Ta2O5 in non-crystalline form, reaction Ta-O + NH3 → Ta-NH2 + H-O of one molecule with one Ta-O bond, unreacted host alone, one representative scissile bond (2.13 Å), target Ta centre bound to 6 O, leaving-group O bound to 3 Ta at 98° and 147° to the scissile bond by r²SCAN+rVV10 (remark: a learned potential made the glass) -> Bader charge of the attacked Ta 2.93 e, Bader charge of the leaving O -1.28 e